We ran GGA-PBEsol on Pd substituting for Ag in AgAl<sub>5</sub> in C2/m (1 out of 6) and found that its ΔE<sub>sub</sub> is -1.56 eV.
We ran MACE-MPA-0 (machine-learned potential) on In substituting for Li in LiFe<sub>2</sub>ZnAs<sub>2</sub> in P4mm (1 out of 4) and found that its ΔE<sub>sub</sub> is 1.40 eV.
We ran GGA-PBEsol on P substituting for N (next to 4 Nb and 2 Ta) in TaNbN2 in Pmm2 (1 in 16) and found that its ΔE<sub>sub</sub> is 2.96 eV.
When Ga substituting for Sn in Cu<sub>2</sub>FeSnS<sub>4</sub> in Fmm2 (1 out of 4) is calculated with PET-OMat-S (machine-learned potential), the ΔE<sub>sub</sub> is -0.88 eV.
When Si substituting for C in ScTaC<sub>2</sub> in R-3m (1 out of 14) is calculated with GGA-PBE, the ΔE<sub>sub</sub> is 2.72 eV.
When V substituting for W (site 1 of 2) in MoW3S8 in Imm2 (1 in 6) is calculated with PET-OMAD-S+D3(BJ) (machine-learned potential), the ΔE<sub>sub</sub> is -0.41 eV.
We ran r²SCAN on Bi substituting for vanadium in Hf<sub>2</sub>TiVN<sub>4</sub> in P2/m (1 out of 4) (remark: doubtful: it includes the strain energy of another functional's geometry) and found that its ΔE<sub>sub</sub> is 7.42 eV.
We ran TPSS on Mn substituting for vanadium in Nb<sub>4</sub>VC<sub>2</sub>N<sub>3</sub> in P-6m2 (1 out of 4) (remark: doubtful: it includes the strain energy of another functional's geometry) and found that its ΔE<sub>sub</sub> is 0.58 eV.
When Mo_V in CoVTe4 in No. 187 (sublattice concentration 1/4) is calculated with PET-OMat-S (machine-learned potential) (remark: doubtful: it includes the strain energy of another functional's geometry), the ΔE<sub>sub</sub> is 0.28 eV.
When N substituting for C (site 5 of 6) in NbSiC<sub>2</sub> in P3m1 (1 out of 18) is calculated with PET-MAD-S 1.6 (machine-learned potential), the ΔE<sub>sub</sub> is -0.97 eV.
We ran DFT-LDA on Nb substituting for Ta in YTaC2 in R-3m (1 in 7) and found that its ΔE<sub>sub</sub> is 0.28 eV.
We ran LAK on Mn substituting for Fe in BaFe<sub>2</sub>Al<sub>9</sub> in P6/mmm (1 out of 4) (remark: doubtful: it includes the strain energy of another functional's geometry) and found that its ΔE<sub>sub</sub> is -0.29 eV.